Simulation summary

- CdZnGe<sub>2</sub>Sb<sub>4</sub> [I-4]: r²SCAN calculated electronic band gap 0.00 eV
- Ti3PdZn2 [P4mm]: r²SCAN mean atomic volume 15.4 Å3/atom
- beta-GaTe, (0001) surface: r²SCAN+rVV10 surface energy 0.12 J m-2
- RbTa(PO<sub>4</sub>)<sub>2</sub> [C2/m]: r²SCAN formation enthalpy -2.68 eV atom⁻¹
- Gd<sub>4</sub>O<sub>4</sub>(BO<sub>3</sub>)Cl [P2<sub>1</sub>/c]: r²SCAN ρ 6.88 g/cm3, energy above the convex hull of competing phases -19 meV per atom, cohesive energy 6.85 eV atom⁻¹
- Sr2Ir3O8 [C2/m], neutral O vacancy: r²SCAN net moment change per monovacancy (ΔM<sub>vac</sub>) 0.00 Bohr magnetons
- Cu8MgZn15Al8S32 [I-4]: B3LYP mean atomic volume 20.2 Å3/atom
- Fe2Co2Al [I4/mmm], (103) surface: r²SCAN E<sub>vac</sub> − E<sub>F</sub> 4.34 eV
- InAlSb<sub>2</sub> [P-4m2]: HSE hole Fermi surface complexity factor (HSE06) 0.7, HSE06 hole effective mass along the lightest direction 0.25 m0, HSE06 hole effective mass along the heaviest direction 0.43 m0, minimum same-k energy spacing between the topmost valence band and the next near the valence band maximum in HSE06 0.11 eV, assured hole complexity factor calculated with the HSE06 hybrid functional 0.7, assured hole density-of-states effective mass (HSE06) 0.23 m0
- Fe<sub>4</sub>CoGa<sub>2</sub> [R-3m], (0001) surface: r²SCAN E<sub>vac</sub> − E<sub>F</sub> 4.42 eV
- ZnBe4Te5 [I-4]: r²SCAN+rVV10 mean atomic volume 23.4 Å3/atom
- La<sub>2</sub>Au<sub>5</sub>Ge<sub>3</sub> [P4mm]: r²SCAN calculated electronic band gap 0.00 eV
- MgCd<sub>2</sub>MnTe<sub>4</sub> [Pmm2]: r²SCAN calculated electronic band gap 1.91 eV
- ferroelectric LiNbO<sub>3</sub> [R3c], (11-20) surface: r²SCAN+rVV10 electron affinity E<sub>ea</sub> calculated with a semilocal XC functional 4.41 eV, ionization potential (semilocal DFT) 8.41 eV [measured: LiNbO3 (R3c): electron affinity 1.5 eV]
- ZrNbAl6 [P4/mmm], interstitial N: r²SCAN binding energy E<sub>b</sub> of one inserted N atom 0.11 eV, relaxation volume Ω<sub>rel</sub> of an interstitial nitrogen atom 5.0 Å3, change in total cell magnetisation on addition of one nitrogen atom 0.00 Bohr magnetons
- K<sub>2</sub>WO<sub>4</sub> [C2/m], (11-2) surface: r²SCAN+rVV10 surface energy 0.40 J m-2
- Ti<sub>2</sub>Ga<sub>3</sub>Al [I-4m2]: r²SCAN mean atomic volume 15.4 Å3/atom
- Mg<sub>2</sub>GaPN<sub>4</sub> [Pmn2<sub>1</sub>]: r²SCANh calculated direct band gap 3.97 eV, calculated band gap including spin-orbit coupling 3.97 eV, ρ 3.91 g/cm3, energy above the convex hull of competing phases 35 meV per atom
- YTi4N5 [Immm]: r²SCAN calculated electronic band gap 0.00 eV
- CuHg<sub>2</sub>AlS<sub>4</sub> [I-4]: derived from HSE06, and from the study of doping limits (r²SCAN, against HSE06's band edges) energy difference between the n-type and p-type doping limits 0.90 eV
- Mg2InSbN4 [Pmn21]: QSGW with the vertex vertex-corrected QSGW band gap 2.88 eV, E<sub>g</sub>^dir (QSGW + vertex) 2.88 eV
- Bi2P4O13 [C2/c]: r²SCAN+rVV10 shear elastic modulus 39 GPa, Young's modulus (Y) 95 GPa
- zinc-blende BePo: a search for surface states (r²SCAN) calculated energy depth to which empty surface states extend into the bandgap 0.33 eV, calculated energy by which filled surface states extend into the bandgap 0.00 eV, calculated combined extension of occupied and unoccupied surface states into the gap 0.33 eV
- ZrGe<sub>7</sub>Si<sub>16</sub>S<sub>48</sub> [C2]: r²SCANh net spin moment 0.00 Bohr magnetons per atom
- HfFeP [Pnma], (210) surface, no spin: r²SCAN+rVV10 surface energy 2.47 J m-2
- Ba<sub>3</sub>NiO<sub>4</sub> [R-3c]: HSE calculated direct band gap 3.62 eV
- Y<sub>4</sub>Cu<sub>4</sub>W<sub>7</sub>O<sub>28</sub>(SO<sub>4</sub>) [P1]: HSE mean atomic volume 12.4 Å3/atom
- Sc<sub>18</sub>Mo<sub>2</sub>PoO<sub>36</sub> [P-3]: r²SCANh mean atomic volume 11.4 Å3/atom
- HgInAsSe [R3m]: r²SCAN net spin moment 0.00 Bohr magnetons per atom
- VAs [Cmcm], (110) surface: r²SCAN surface energy 1.45 J m-2
- Ba<sub>2</sub>Ti<sub>5</sub>O<sub>9</sub> [P4/mmm], (001) surface, slab: large: RPBE H adsorption energy (RPBE) -0.579 eV
- Co<sub>2</sub>Al<sub>3</sub> [P-3m1]: r²SCAN ρ 4.93 g/cm3, energy above the convex hull of competing phases 127 meV per atom, cohesive energy 4.40 eV atom⁻¹, DOS(E<sub>F</sub>) 0.69 per eV per atom